Calculated properties

We ran ωB97X-D3(BJ) on the post-reaction complex of the ligand exchange TaF5 + Ga(CH3)3 → Ta(CH3)F4 + Ga(CH3)2F in the gas phase (singlet) and found that its Ta–F distance (bond broken in the reaction) is 2.09 angstrom, its Mayer bond order for the tantalum–fluorine bond that undergoes cleavage in the reaction is 0.50, its Ga–C distance (bond broken in the reaction) is 4.71 angstrom, its Mayer bond order for the gallium–carbon bond that undergoes cleavage in the reaction is 0.00, its Ta–C separation for the bond created by the reaction is 2.14 angstrom and its Mayer bond order of the Ta–C bond formed in the reaction is 1.11.